Calculated properties

[DFT (r2SCAN)] bixbyite indium oxide, Mn_In center, In sublattice position coordinated by 6 O atoms, mean separation 2.18 Å, total spin magnetization 3 μB (charge state +1), 4 μB (charge state 0), metastable state of the 0 defect (remark: one charge would lose its carrier to a band; the host also self-traps holes; such energies were too low in their lab check): vertical emission energy for radiative capture of a hole by the defect in charge state 0 = 0.69 eV
[HSE06-D3(BJ)//r2SCAN+rVV10] β-Si₃N₄(0001) terminated with 6.0 NH₂ and 6.0 NH groups per nm², reaction N-H* + N-InMe2* → (N)2InMe* + CH4 (later ligand exchange; following N-H* + InMe3 → N-InMe2* + CH4; the grafted In is bonded to one N and two NH2 of the surface), calculated in a cell of 1.50 square nanometers: computed pre-reaction bandgap of the thin slab with surface states included = 4.28 eV, slab HOMO energy vs. vacuum before reaction = -5.24 eV, position of the initial slab's lowest empty electronic state relative to E_vac = -0.96 eV, computed HOMO–LUMO gap of the thin slab at the TS (including surface states) = 4.13 eV, computed thin-slab band gap including surface states after the reaction and removal of any gaseous product = 4.03 eV, post-reaction HOMO level of the slab relative to E_vac (any gaseous by-product removed) = -4.90 eV
[ωB97M-V/SMD//B3LYP-D4 with 12 explicit outer waters and a learned potential's vibrations] the aqueous conversion of [La(NH2OH)(OH)(H2O)6]²⁺ (square antiprismatic, singlet, ligand bound by 1 amine N, protonated at O on N) to [La(NH2O)(H2O)6]²⁺ (dodecahedral, singlet, ligand bound by 1 O on N and 1 amine N), balanced by liquid water; ligand, in any protonation state: hydroxylamine (remark: not checked against measurements; unsure by about 10 kJ/mol): standard Gibbs free energy change at 25 °C = 14.0 kJ mol⁻¹
[HSE06-D3(BJ)//r2SCAN+rVV10 with a ωB97M-V cluster correction] Si(110) surface with each topmost Si atom bonded to one H atom, etch step (*Si)SiF3 + HCl(g) → *SiH + SiClF3(g) (HCl breaking the last Si-Si back bond; once the site has reacted with 2 HF), computational cell spanning 1.25 nm² in the surface plane (remark: r2SCAN+rVV10 missed its lab check on barriers; a lower path may exist; may include the relief of strain in an etched pit): E(TS) − E(adsorbed products) = 5.17 eV
[B3LYP-D4/C-PCM with no outer waters] [Co(C₄H₅NO₄)(H₂O)₃] (solvent: water), octahedral, quartet, ligand bound by 1 amine N and 2 carboxyl O; ligand, in any protonation state: L-aspartate: shortest Co–O bond distance to the ligand's carboxyl O = 2.068 angstrom, maximum Co–O(carboxyl) bond distance = 2.087 angstrom, Co–N(amine) distance = 2.122 angstrom, shortest Co–O_w bond distance = 2.148 angstrom, longest Co–water bond distance = 2.180 angstrom
[rev-vdW-DF2] Ru(cymene)(tmm) adsorbed on Ru(0001) precovered with 5.0 O per nm², 1.59 nm² cell, cymene: p-cymene, tmm: trimethylenemethane: shortest bond between an Ru atom of the adsorbate and an Ru atom of the surface = 2.96 angstrom, d(C_ads–Ru_surf), shortest = 2.15 angstrom, d(H_ads–Ru_surf), shortest = 1.90 angstrom, C-H bond length of the adsorbed species = 1.17 angstrom, longest Ru–C bond in the adsorbed species = 2.40 angstrom, longest C-C bond length in the adsorbate = 1.54 angstrom
[r2SCAN + T-matrix and Boltzmann transport] 4H-silicon carbide in P6₃mc, #186, La_C center, 4H structure, off-center La_C(h) with charge +3, phonon scattering by carriers excluded, direction-averaged (remark: this method missed its lab check on dopants that give free carriers; the defect's scattering is probably a little low; rough, as it's largely extrapolated to long waves): κ_L at 300 K with 1 × 10²¹ defects/cm³ = 30.7 W/mK
[DFT (r2SCAN)] a regular Hf-O bond near the interface of HfO2 on GaAs(110), 1.8 Å into the amorphous HfO2 from interface 1, the upper (110) face of GaAs against HfO2, total charge 0, reaction: Hf-O + H2 → Hf-H + H-O (remark: one path at one site in one model; the reactants have a lower arrangement; the products have a lower arrangement; not checked against measurements): reaction energy, ΔE = 0.75 eV